Simulation summary

r²SCAN+rVV10 gives Mg2Pb3S5 (R-3m) a hole mass (harmonic mean over directions) of 0.253 m_e.
HSE06 gives CoCd2O3 (Cc) (remark: not the ground state) a magnetic moment of 0.50 μB/atom.